Calculations on C on N's site in BN in F-43m (charge 0, spin 1/2, about C3v symmetry, nucleus: B with 4 N at 1.56 to 1.57 Å, 2.91 Å from the atom with the most spin, mean of 3 alike) with HSE (remark: in a test radical the isotropic part was over 25% off the all-electron value) yield an isotropic ¹¹B hyperfine coupling a of -3.12 MHz and an axial ¹¹B hyperfine coupling b (A∥ = a + 2b) of 0.54 MHz.